Calculated properties

Task: estimate the r2SCAN result for NbVMn4 (F-43m).
Answer: Nb-4d N(EF) per eV per Nb atom 0.66, V-3d N(EF) per eV per V atom 0.90 and Mn-3d N(EF) per eV per Mn atom 0.55

Q: What does r2SCAN give for Ba3MgSi2 (Ibam)?
A: The stiffness coefficient c11 is 41.1 GPa, the stiffness coefficient c12 is 22.3 GPa, the stiffness coefficient c13 is 8.4 GPa, the stiffness coefficient c22 is 46.6 GPa, the stiffness coefficient c23 is 23.1 GPa and the stiffness coefficient c33 is 48.6 GPa.

Task: estimate the r2SCAN+U shifted to the HSE06 gap result for Na2SrVO(PO4)2 (Pnma).
Answer: refractive index in the long-wavelength limit 1.70, electronic dielectric constant 2.88, refractive index at 589 nm 1.72, long-wavelength birefringence 0.084, Δn at 589 nm 0.090 and Abbe number 48

Task: estimate the r2SCAN+U+rVV10 result for RbCdMnCl₅ (C2/c).
Answer: convex hull distance ΔE_hull 52 meV atom⁻¹ and theoretical density 3.16 g/cm3